{"formula": "Li₃InF₆", "sg": "P2₁/c", "xc": "r2SCAN + SOC", "spin-splitting energy ΔE (VB) [meV]": 0.00, "linear spin-splitting coefficient for holes [eV Å]": 0.00, "spin-orbit-induced spin splitting in the conduction band [meV]": 0.00, "coefficient α of the linear-in-k spin splitting in the conduction band [eV Å]": 0.00}
{"formula": "Sn₃Se₂Cl₂", "sg": "C2/m", "xc": "r2SCAN + SOC", "spin-splitting energy ΔE (VB) [meV]": 0.00, "linear spin-splitting coefficient for holes [eV Å]": 0.00, "spin-orbit-induced spin splitting in the conduction band [meV]": 0.00, "coefficient α of the linear-in-k spin splitting in the conduction band [eV Å]": 0.00}
{"formula": "Li4BiRhO6", "sg": "C2", "xc": "r2SCAN + SOC", "spin-splitting energy ΔE (VB) [meV]": 14, "linear spin-splitting coefficient for holes [eV Å]": 0.15, "spin-orbit-induced spin splitting in the conduction band [meV]": 0.00, "coefficient α of the linear-in-k spin splitting in the conduction band [eV Å]": 0.07}
{"formula": "celestine (SrSO4)", "sg": "Pnma", "xc": "r2SCAN + SOC", "spin-splitting energy ΔE (VB) [meV]": 0.00, "linear spin-splitting coefficient for holes [eV Å]": 0.00, "spin-orbit-induced spin splitting in the conduction band [meV]": 0.00, "coefficient α of the linear-in-k spin splitting in the conduction band [eV Å]": 0.00}
{"formula": "Ba(BF₄)F", "sg": "Pmn2₁", "xc": "r2SCAN + SOC", "spin-splitting energy ΔE (VB) [meV]": 0.00, "spin-orbit-induced spin splitting in the conduction band [meV]": 0.00}
{"formula": "Cs2MgGeTe4", "sg": "I-42m", "xc": "r2SCAN + SOC", "spin-splitting energy ΔE (VB) [meV]": 0.00, "spin-orbit-induced spin splitting in the conduction band [meV]": 0.00, "coefficient α of the linear-in-k spin splitting in the conduction band [eV Å]": 0.07}
{"formula": "NaC₂O₃N₂H₃", "sg": "P2₁/m", "xc": "r2SCAN + SOC", "spin-splitting energy ΔE (VB) [meV]": 0.00, "linear spin-splitting coefficient for holes [eV Å]": 0.00, "spin-orbit-induced spin splitting in the conduction band [meV]": 0.00, "coefficient α of the linear-in-k spin splitting in the conduction band [eV Å]": 0.00}
{"formula": "KBaSbS₄", "sg": "P2₁/m", "xc": "r2SCAN + SOC", "spin-splitting energy ΔE (VB) [meV]": 0.00, "linear spin-splitting coefficient for holes [eV Å]": 0.00, "spin-orbit-induced spin splitting in the conduction band [meV]": 0.00, "coefficient α of the linear-in-k spin splitting in the conduction band [eV Å]": 0.00}
{"formula": "Sc₂GeS₄", "sg": "Pnma", "xc": "r2SCAN + SOC", "spin-splitting energy ΔE (VB) [meV]": 0.00, "linear spin-splitting coefficient for holes [eV Å]": 0.00, "spin-orbit-induced spin splitting in the conduction band [meV]": 0.00, "coefficient α of the linear-in-k spin splitting in the conduction band [eV Å]": 0.00}
{"formula": "Ba₅SnTe₆", "sg": "C2/m", "xc": "r2SCAN + SOC", "spin-splitting energy ΔE (VB) [meV]": 0.00, "linear spin-splitting coefficient for holes [eV Å]": 0.00, "spin-orbit-induced spin splitting in the conduction band [meV]": 0.00, "coefficient α of the linear-in-k spin splitting in the conduction band [eV Å]": 0.00}
{"formula": "ilmenite-type zinc metasilicate", "xc": "r2SCAN + SOC", "spin-splitting energy ΔE (VB) [meV]": 0.00, "linear spin-splitting coefficient for holes [eV Å]": 0.00, "spin-orbit-induced spin splitting in the conduction band [meV]": 0.00, "coefficient α of the linear-in-k spin splitting in the conduction band [eV Å]": 0.00}
{"formula": "IrPSe", "sg": "Pbca", "xc": "r2SCAN + SOC", "spin-splitting energy ΔE (VB) [meV]": 0.00, "linear spin-splitting coefficient for holes [eV Å]": 0.00, "spin-orbit-induced spin splitting in the conduction band [meV]": 0.00, "coefficient α of the linear-in-k spin splitting in the conduction band [eV Å]": 0.00}
{"formula": "K2Co2PdO6", "sg": "C2/m", "xc": "r2SCAN + SOC", "spin-splitting energy ΔE (VB) [meV]": 0.00, "linear spin-splitting coefficient for holes [eV Å]": 0.00, "spin-orbit-induced spin splitting in the conduction band [meV]": 0.00, "coefficient α of the linear-in-k spin splitting in the conduction band [eV Å]": 0.00}
{"formula": "CsLaZn₂Br₈", "sg": "R3̄", "xc": "r2SCAN + SOC", "spin-splitting energy ΔE (VB) [meV]": 0.00, "linear spin-splitting coefficient for holes [eV Å]": 0.00, "spin-orbit-induced spin splitting in the conduction band [meV]": 0.00, "coefficient α of the linear-in-k spin splitting in the conduction band [eV Å]": 0.00}
{"formula": "MgAu₂HF₁₁", "sg": "P2₁/c", "xc": "r2SCAN + SOC", "spin-splitting energy ΔE (VB) [meV]": 0.00, "linear spin-splitting coefficient for holes [eV Å]": 0.00, "spin-orbit-induced spin splitting in the conduction band [meV]": 0.00, "coefficient α of the linear-in-k spin splitting in the conduction band [eV Å]": 0.00}
{"formula": "CoSbS", "sg": "Pbca", "xc": "r2SCAN + SOC", "spin-splitting energy ΔE (VB) [meV]": 0.00, "linear spin-splitting coefficient for holes [eV Å]": 0.00, "spin-orbit-induced spin splitting in the conduction band [meV]": 0.00, "coefficient α of the linear-in-k spin splitting in the conduction band [eV Å]": 0.00}
{"formula": "Cs₄PtS", "sg": "P4/mmm", "xc": "r2SCAN + SOC", "spin-splitting energy ΔE (VB) [meV]": 0.00, "linear spin-splitting coefficient for holes [eV Å]": 0.00, "spin-orbit-induced spin splitting in the conduction band [meV]": 0.00, "coefficient α of the linear-in-k spin splitting in the conduction band [eV Å]": 0.00}
{"formula": "Rb₇O₂BrCl₂", "sg": "Imm2", "xc": "r2SCAN + SOC", "spin-splitting energy ΔE (VB) [meV]": 0.00, "spin-orbit-induced spin splitting in the conduction band [meV]": 0.00}
{"formula": "MgZn2CrN4", "sg": "Pmn21", "xc": "r2SCAN + SOC", "spin-splitting energy ΔE (VB) [meV]": 0.00, "spin-orbit-induced spin splitting in the conduction band [meV]": 0.00}
{"formula": "C₁₁H₈AgN₃O₃S", "sg": "P1̄", "xc": "r2SCAN + SOC", "spin-splitting energy ΔE (VB) [meV]": 0.00, "linear spin-splitting coefficient for holes [eV Å]": 0.00, "spin-orbit-induced spin splitting in the conduction band [meV]": 0.00, "coefficient α of the linear-in-k spin splitting in the conduction band [eV Å]": 0.00}
{"formula": "RbTiO(AsO4)", "sg": "Pna21", "xc": "r2SCAN + SOC", "spin-splitting energy ΔE (VB) [meV]": 0.00, "spin-orbit-induced spin splitting in the conduction band [meV]": 0.00}
{"formula": "hafnium dichloride", "sg": "P2₁/m", "xc": "r2SCAN + SOC", "spin-splitting energy ΔE (VB) [meV]": 0.00, "linear spin-splitting coefficient for holes [eV Å]": 0.00, "spin-orbit-induced spin splitting in the conduction band [meV]": 0.00, "coefficient α of the linear-in-k spin splitting in the conduction band [eV Å]": 0.00}
{"formula": "C10H9N3O2S2", "sg": "P-1", "xc": "r2SCAN + SOC", "spin-splitting energy ΔE (VB) [meV]": 0.00, "linear spin-splitting coefficient for holes [eV Å]": 0.00, "spin-orbit-induced spin splitting in the conduction band [meV]": 0.00, "coefficient α of the linear-in-k spin splitting in the conduction band [eV Å]": 0.00}
{"formula": "Cs(NH₃)OH", "sg": "P2₁/c", "xc": "r2SCAN + SOC", "spin-splitting energy ΔE (VB) [meV]": 0.00, "linear spin-splitting coefficient for holes [eV Å]": 0.00, "spin-orbit-induced spin splitting in the conduction band [meV]": 0.00, "coefficient α of the linear-in-k spin splitting in the conduction band [eV Å]": 0.00}
{"formula": "Ta₂Ru₃Si₂", "sg": "R3m", "xc": "r2SCAN + SOC", "spin-splitting energy ΔE (VB) [meV]": 22, "linear spin-splitting coefficient for holes [eV Å]": 0.17, "spin-orbit-induced spin splitting in the conduction band [meV]": 0.00, "coefficient α of the linear-in-k spin splitting in the conduction band [eV Å]": 0.14}
{"formula": "sodium perchlorate", "sg": "Pnma", "xc": "r2SCAN + SOC", "spin-splitting energy ΔE (VB) [meV]": 0.00, "linear spin-splitting coefficient for holes [eV Å]": 0.00, "spin-orbit-induced spin splitting in the conduction band [meV]": 0.00, "coefficient α of the linear-in-k spin splitting in the conduction band [eV Å]": 0.00}
{"formula": "Cs₂RbTaPo₄", "sg": "I4̄2m", "xc": "r2SCAN + SOC", "spin-splitting energy ΔE (VB) [meV]": 5, "linear spin-splitting coefficient for holes [eV Å]": 0.18, "spin-orbit-induced spin splitting in the conduction band [meV]": 5, "coefficient α of the linear-in-k spin splitting in the conduction band [eV Å]": 0.17}
{"formula": "LiIn2AsO6", "sg": "R3", "xc": "r2SCAN + SOC", "spin-splitting energy ΔE (VB) [meV]": 7, "spin-orbit-induced spin splitting in the conduction band [meV]": 0.00}
{"formula": "NaBa4Al2B8O18Cl3", "sg": "P42nm", "xc": "r2SCAN + SOC", "spin-splitting energy ΔE (VB) [meV]": 0.00, "spin-orbit-induced spin splitting in the conduction band [meV]": 0.00}
{"formula": "K₃GaTe₃", "sg": "P2₁/c", "xc": "r2SCAN + SOC", "spin-splitting energy ΔE (VB) [meV]": 0.00, "linear spin-splitting coefficient for holes [eV Å]": 0.00, "spin-orbit-induced spin splitting in the conduction band [meV]": 0.00, "coefficient α of the linear-in-k spin splitting in the conduction band [eV Å]": 0.00}
{"formula": "C₃H₉Al₃NO₁₄P₃", "sg": "Cc", "xc": "r2SCAN + SOC", "spin-splitting energy ΔE (VB) [meV]": 0.00, "spin-orbit-induced spin splitting in the conduction band [meV]": 0.00}
{"formula": "magnesium carbonate", "sg": "P321", "xc": "r2SCAN + SOC", "spin-splitting energy ΔE (VB) [meV]": 1, "spin-orbit-induced spin splitting in the conduction band [meV]": 0.00}